Q: What does GGA-PBE give for monoclinic LiScAlNbO6 (space group No. 6)?
A: The calculated band gap is 3.81 eV.